First-principles data

Task: estimate the PBEsol at r2SCAN's lattice result for the N–Sr complex (NO–SrHf) in HfZrO4 (Pc) (polar orthorhombic phase, Hf and Zr in alternate (001) planes, charge +2, at a 3-fold site of O, C1 symmetry).
Answer: mean distance from N to 2 O neighbours (for the defect's N) 1.348 Å